First-principles data

Within PBE, Cr3FeSi4 (R3, No. 146) (+2.4% biaxial strain in the (0001) plane) is found to have a calculated band gap of 0.00 eV.
Within B3PW91, HgZnSe2 (P3m1, No. 156) is found to have a calculated smallest direct gap of 0.931 eV.